Calculated properties

crystal, space group, theory, theoretical band gap [eV]
monoclinic zirconium(IV) iodide, "P2/c, no. 13", HSE06@PBE, 3.0